Simulation summary

* In₂CaTe₄ [#97]: DFT (PBEsol) CBM effective mass 0.19 m_0
* ordered Hf₀.₄Zr₀.₄Ti₀.₂O₂ [#160]: MACE-MPA-0 (machine-learned potential) volume per atom 11 Å3/atom